{"formula": "α-cristobalite SiO2(101) with 4.9 single silanols per nm²", "case": "band of the antisymmetric C-H stretch of CH3 bonded to O (6 modes per cell) at the reacting site before the step O-Hf(OMe)3* + H2O → O-Hf(OH)(OMe)2* + MeOH (earlier: Hf(OMe)4 monomer binds at O-H and loses OMe as MeOH), 1.6 nm² cell", "xc": "DFT-PBEsol", "remark": "such values missed their lab check in r2SCAN+rVV10", "mean harmonic wavenumber weighted by IR intensity [cm⁻¹]": 2988}